Calculated properties

crystal, symmetry, system, functional, remark, result
"a-Si2N2O with 1.7 NH2/nm², 3.4 OH/nm² and 3.4 NH/nm²", -, "surface N atom (bonded to 2 H, and to C of the adsorbate; 0.4 Å above the adsorbate-free surface's top heavy atom) beside reacted CO (turned into CH2NO (with NH2 from the slab, on Si)), adsorbed at an areal density of 0.85/nm²", r2SCAN ΔSCF on r2SCAN+rVV10 geometries, "its lab check passed, but had no case like this; one small patch, and a learned potential made the glass; the surface is metastable, as it has a lower form; other products may be lower", BE(N 1s) relative to E_vac of the surface prior to adsorption (single-line experimental calibration) 404.88 eV; N 1s chemical shift referenced to the substrate's own N 1s line 2.68 eV; ΔBE_initial(N 1s) vs. substrate peak 1.68 eV; final-state (screening) contribution to the N 1s binding energy shift from the substrate line 1.00 eV
zinc-blende CdS, -, calcium substitutional on cadmium, DD-RSH-CAM, a charge may not be stable; a further charge may be stable, highest stable charge state 2 e; minimum stable charge state 0.00 e
N on O's site near the interface of amorphous HfO2 on amorphous In2O3, -, 0.6 Å into the amorphous In2O3 from interface 1, r2SCAN, one site in one model; a metastable level in HSE06; the glass itself may hold the carrier; includes a wider rearrangement of the stack; the same calculation in HSE06 missed its lab check, defect level (+1/0) above EV of a-In2O3 0.96 eV
bixbyite In2O3, -, "gallium substitutional on indium paired with a nitrogen substitutional on oxygen, charge +2, C1 symmetry, local vibrational mode: the 2nd highest of 2, mainly a stretch of Ga-N", HSE06 at r2SCAN's lattice, "its lab check passed, but had no case like this; may lie within the host's longitudinal optical band", ω_harm 637 cm^-1
reaction Al(C2H5)3* + ZrCpCl3* → Al(C2H5)3Cl* + ZrCpCl2* on Al-terminated D023-ZrAl3(110), -, -, optB88-vdW//rev-vdW-DF2, the same calculation in rev-vdW-DF2 missed its lab check, E_act vs. separately adsorbed reactants 0.66 eV
gaseous AsH2(OMe), -, name: methoxyarsine, binary-encounter-Bethe (BEB) theory on G0W0 levels//ωB97X-D3(BJ), not checked against measurements, total electron ionization cross section at 12 eV 0.385 Å²; total electron ionization cross section at 15 eV 1.45 Å²; total electron ionization cross section at 20 eV 3.57 Å²; total electron ionization cross section at 30 eV 6.62 Å²; total electron ionization cross section at 50 eV 9.00 Å²; total electron ionization cross section at 70 eV 9.44 Å²
subsurface B interstitial in Rh(110), -, "1.6 × 10¹⁴ B atoms/cm², most stable position down to a depth of 2.15 Å", RPBE on rescaled rev-vdW-DF2 geometries, the same calculation in rev-vdW-DF2 missed its lab check on pure metals; a host atom moved far off its site, energy of absorption per B atom from BH3 gas with release of 3/2 H2 gas (negative if exothermic) -1.17 eV; energy referenced to boron adsorbed on the surface 0.38 eV
the reaction Al(CH3)2Cl* → Al(CH3)2* + Cl* on Al-terminated Al3Ti(110) precovered with 8.6 CH3 per nm², -, 1.4 nm² cell, optB88-vdW//rev-vdW-DF2, the same calculation in rev-vdW-DF2 missed its lab check on clean surfaces' barriers; the layer has a lower arrangement that the search missed; the saddle has no imaginary mode on a rigid slab; the surface itself rearranges; the layer rearranges into a lower form than its reference; the layer is metastable; a reactant or product has no intact minimum; the clean surface's value is doubtful, "ΔEa,app (covered − clean), with gas-phase reference states 3.81 eV"
amorphous SiBCN with 8% H (modelled as Si28B24N54C8H10), -, "reaction Si-C + CH3OH → Si-OCH3 + H-C of one molecule with one Si-C bond, at the bond with the lowest transition state found", r2SCAN+rVV10, "barely checked against measurements; the glass is a bond-switching model; this glass's gap and easiest reactions may be those of defects; probably about 0.2 eV too low, to judge by coupled cluster on molecules; the molecule may have easier ways to react; the attacked bond doesn't fully break", barrier to reaction from the molecule's energetically most favourable state beside the bond 0.71 eV
"wurtzite CdS (P63mc) with an In-for-Cd substitution level of 2.78%, 5.5×10²⁰ per cm³", -, "non-SOC calculation, ordered array of charge-neutral dopants, undoped r2SCAN+rVV10 cell parameters", HSE06 on r2SCAN geometries, this method missed its lab check, "optical effective mass for E ∥ c (pure host, rigid bands, equal electron count) 0.338 m0; conductivity effective mass perpendicular to c (pristine host, rigid-band model, same electron density) 0.370 m0"
InP(110) at zero adsorbate coverage, -, "etch step *InCl2 + Cl2(g) → *InCl2-Cl + Cl (on 1 P), where Cl is shared with In (Cl2 splitting its Cl-Cl bond; once the site has reacted with 2 Cl2), simulation cell with a 1.47 nm² cross-section parallel to the surface", ωB97M-V//r2SCAN+rVV10, not checked against measurements; a barrierless path may exist; a higher saddle may lie on the way; a lower path may exist; the reference surface relaxed to a lower form; the saddle covers only a later part of the step; the saddle covers only part of the step, activation energy of the reverse reaction 0.22 eV
atomic H adsorbed on Si-terminated PtSi(011) (axes b < a < c) precovered with 11.4 F per nm², -, 1.58 nm² of surface per periodic cell, rev-vdW-DF2, the surface itself rearranges; the layer rearranges into a lower form than its reference; an adsorbed state may be short-lived; the layer has a lower arrangement that the search missed; the search may have missed a lower arrangement of the layer; may include a further rebuilding of the surface; the layer is metastable, smallest bond length between H of the adsorbate and Pt of the surface 1.64 Å
P in the core of a Σ7 (0001) twist GB in hexagonal close-packed Ru, -, "substitutional solute on the Ru site, 2.26 atoms nm⁻²", PBEsol + Landauer transport, the same calculation in r2SCAN missed its lab check on pure metals' clean boundaries; may not be converged, solute-induced increase in specific grain boundary resistance 0.020 fΩ m²; RA product 0.646 fΩ m²; 1 − T̄ (T̄ = mean electron transmission probability) 52.0 %; Landauer–Büttiker conductance per unit area 0.8050 ×10¹⁵ S/m²
TS of the protolysis SnCl4(g) + HN(CH3)2(g) → Sn(N(CH3)2)Cl3(g) + HCl(g), -, on the singlet potential energy surface, ωB97X-D3(BJ), -, breaking Sn–Cl bond length 3.49 Å; Sn-Cl Mayer bond order (breaking bond) 0.12; breaking H–N bond length 1.47 Å; H-N Mayer bond order (breaking bond) 0.20; bond-forming Sn···N distance 2.04 Å; MBO of the forming Sn–N bond 0.81
O-site F dopant in a-InGaZnO4 (270 K/ps quench), -, site mean, r2SCAN, a learned potential made the glass; not checked against measurements; the sites that gave a value needn't be typical, "Fermi level, counted upwards from the conduction band minimum, at which the ion takes two electrons and parts into a neutral O vacancy and a distant ion (charge +1) 0.70 eV"
V_Si near the polar-face nitrided SiO2–4H-SiC interface, -, "1.3 Å into the 4H-SiC from interface 2, the C face, (000-1), of 4H-SiC against nitrided SiO2, at a site bonded to 2 C + 2 N", r2SCAN, one site in one model; the defect moves or rebonds away from this site; includes a wider rearrangement of the stack; not converged with the cell's size; the same calculation in HSE06 missed its lab check, defect effective U parameter centered on charge state +1 -0.26 eV; defect effective U parameter centered on charge state 0 0.80 eV
polar Pca2₁ phase of ZrO2 with 3.12 cat.% Y and 3.12 cat.% V, -, "no applied stress, one quasirandom Zr30YVO64 supercell, single-domain homogeneous reversal, Pbcm-mediated, O crossing from one side of the cation planes to the other", LDA, the same calculation in r2SCAN+rVV10 missed its lab check; real films switch at far lower fields, "intrinsic coercive field from the maximum slope of the switching path, forward 13.6 MV/cm; ideal coercive field from the steepest point of the switching energy profile, backward 12.8 MV/cm"
interstitial-type In defect near the boundary of non-crystalline Al2O3 on non-crystalline InGaZn4O7, -, "depth 1.6 Å in amorphous InGaZn4O7 measured from interface 2, bonds to 5 O in the +3 charge state and to 4 O and 1 Zn in the +1 state", HSE06, one site in one model; one charge is only metastable; the glass itself may hold the carrier; includes a wider rearrangement of the stack; the defect moves or rebonds away from this site; not converged with the cell's size; its depth differs with its charge; this method missed its lab check, defect level (+3/+2) above EV of a-InGaZn4O7 2.87 eV; E_CBM(a-InGaZn4O7) − ε(+3/+2) -0.40 eV; defect level (+3/+2) above EV of a-Al2O3 3.02 eV; E_CBM(a-Al2O3) − ε(+3/+2) 2.42 eV; defect level (+3/+1) above EV of a-InGaZn4O7 2.55 eV; E_CBM(a-InGaZn4O7) − ε(+3/+1) -0.07 eV
"Si(100)-(2×1), with one I on each dimer atom", -, "etch step F2(g) → F (on a further I) + F (on a further I), with none of the surface's bonds parted, and I-I formed (the first reaction of F2 near the Si-Si dimer bond of (*Si)2(*SiI)SiI), 1.18 nm² cell", HSE06-D3(BJ)//r2SCAN+rVV10 with a ωB97M-V cluster correction, not checked against measurements; includes the strain of a crowded layer, relative energy of the product (separated reactants = 0) -0.90 eV
one Ne atom on free-standing monolayer 1H-WS2 with a vacancy of one W and three of its S neighbours (cut from the upper face), -, -, rev-vdW-DF2 on r2SCAN+rVV10 geometries, "r2SCAN+rVV10 missed its lab check on the few such cases measured; the defect has reconstructed, with an atom moved to another site; partly strain, at r2SCAN+rVV10's lattice constant", ETS − E_sheet − E_gas for permeation 2.58 eV; Eb for crossing the sheet from the upper-side physisorption well 2.63 eV
a-InGaO (In:Ga = 1:5), -, "O atom (bonded to 3 Ga; 2.94 Å from the defect) at an O vacancy holding one H (charge +1; as H on metal; the missing O was bonded to 1 In and 2 Ga; nearest metals Ga at 1.7 Å, Ga at 1.8 Å, In at 2.6 Å, Ga at 3.3 Å and In at 3.7 Å)", HSE06 on r2SCAN geometries, such values missed their lab check; a learned potential made the glass, ¹⁷O quadrupole coupling constant (C_Q) 5.05 MHz
gaseous RuCpCl, -, name: chloro(cyclopentadienyl)ruthenium, binary-encounter-Bethe (BEB) theory on G0W0 levels//ωB97X-D3(BJ), not checked against measurements, total electron ionization cross section at 70 eV 22.0 Å²; total electron ionization cross section at 100 eV 21.2 Å²; total electron ionization cross section at 200 eV 16.8 Å²; total electron ionization cross section at 500 eV 9.82 Å²; total electron ionization cross section at 1000 eV 5.94 Å²
a-In–Ga–Zn–O with cation ratio In:Ga:Zn = 1:3:2, -, "Ga atom (bonded to 4 O; 2.81 Å from the defect) at an O vacancy holding one H (charge +1; as H on metal; the missing O was bonded to 2 In and 1 Ga; nearest metals In at 1.9 Å, In at 2.1 Å, Ga at 2.8 Å, Zn at 3.3 Å and Ga at 3.4 Å)", LAK on r2SCAN geometries, such values missed their lab check; a learned potential made the glass, ⁷¹Ga C_Q 27.7 MHz
monoclinic HfO2, -, "yttrium substitutional on hafnium paired with an oxygen vacancy defect, charge -1, on the O site with 3 Hf at 2.04 to 2.14 Å, atom: O with 2 Hf at 1.99 to 2.09 Å and 1 Y at 2.16 Å, 2.2 Å from the defect", r2SCAN, the vacancy's electrons may be shared out unevenly, O Bader charge q (ground state) -1.32 e; change in O Bader charge relative to the perfect crystal -0.03 e
NH3* dissociating to NH2* + H* on Ir(111) at 2.5 Me-amd/nm², -, "1.61 nm² cell, Me-amd: N,N'-dimethylacetamidinate", harmonic transition-state theory on rev-vdW-DF2, this method missed its lab check on clean surfaces' barriers, "log10(k1/s⁻¹), forward step, T = 200 °C 3.8; log10(k1/s⁻¹), forward step, T = 300 °C 5.5; log10(k1/s⁻¹), forward step, T = 400 °C 6.6; log10 of the reverse rate coefficient in s⁻¹ per surface site at 300 °C, for unit coverages of the reacting species 6.1"
"Si• with Ge, O and Si back bonds near the interface of HfO2/SiO2 on Si0.5Ge0.5(001) coherently strained to Si", -, "0.7 Å into the Si0.5Ge0.5 from interface 1, the upper (001) face of Si0.5Ge0.5 against SiO2, total charge 0, reaction: Si• + HF → Si-F + H", LC-ωPBE, one path at one site in one model; an end point may not be fully relaxed; not checked against measurements, total-energy change from separated reactants to separated products -0.22 eV
BP (F-43m) with Se on 3.12% of the P sites (1.3×10²¹ cm⁻³), -, "periodic array of neutral dopants, at the undoped r2SCAN lattice, no spin-orbit coupling", LAK on r2SCAN geometries, not checked against measurements, Fermi energy above the conduction band edge for jellium doping of the pure host to the same electron density 0.297 eV
monolayer MoS2 with Cl substituting for S at 8.6 per nm², -, "recoil ejection of MoCl from the surface, kick away from the surface along its normal, on MoCl as a whole incl. bridging ligands, 3 Mo-S, 2 Mo-Cl and 2 Cl-Mo anchoring bonds, Mo 1.97 Å below the topmost atom, 1.40 nm² cell, 0 K", PBEsol on r2SCAN geometries, not checked against measurements, energy required to fully detach neutral MoCl without re-optimisation of either fragment 10.57 eV
otherwise uncovered (110) surface of InSb, -, "reaction H2(g) + Cl* → H* + HCl(g) (exchange with a surface group; the molecule's H atom bonds to the surface group's Cl atom, and the rest of the molecule stays on the surface) at a surface In atom, with an H-terminated Sb neighbour, 1.80 nm² supercell", RPBE//r2SCAN+rVV10, not checked against measurements, "E_ads before reaction (negative = bound) 0.02 eV; net reaction energy including product desorption, from separated reactants to separated products 1.08 eV; reaction energy from separated reactants to adsorbed products, before desorption 1.01 eV; energy cost of desorbing the gaseous product from the surface 0.07 eV"
zinc-blende GaAs, F-43m, "boron substitutional on gallium paired with a gallium vacancy defect, charge -2, spin 1/2, about Cs symmetry, nucleus: B with 4 As at 2.13 to 2.16 Å, part of the defect, 2.13 Å from the atom with the most spin", HSE06, in a test radical the isotropic part was over 25% off the all-electron value, principal ¹¹B hyperfine coupling constant of smallest magnitude -5.91 MHz; intermediate-magnitude principal value of the ¹¹B hyperfine tensor -9.73 MHz; ¹¹B hyperfine tensor eigenvalue of largest magnitude -10.1 MHz; core-polarization contribution to the ¹¹B isotropic hyperfine coupling constant 0.10 MHz
the reaction SiH2I2* → SiH2I* + I* on Ru/Si-terminated CsCl-type RuSi(110) precovered with 12.3 F per nm², -, 0.97 nm² cell, rev-vdW-DF2, "this method missed its lab check on clean surfaces' barriers; the layer has a lower arrangement that the search missed; the surface itself rearranges; counts from the reactant's rearranged layer; the top may be too high, as its layer is in a higher form than the reactant's; may include a further rebuilding of the surface; only an estimate, as no saddle converged; it binds differently on the clean surface; the clean surface's value is doubtful; further bonds break past the saddle", "ΔEa,app (covered − clean), with gas-phase reference states 2.62 eV"
α-Al2O3, R-3c, "interstitial Pt, net spin 1 μB at charge +1 and 0 μB at charge 0", HISS, such values missed their lab check, "relaxation energy in charge state +1, from the equilibrium geometry of charge state 0 2.09 eV; relaxation energy in charge state 0, from the equilibrium geometry of charge state +1 2.12 eV"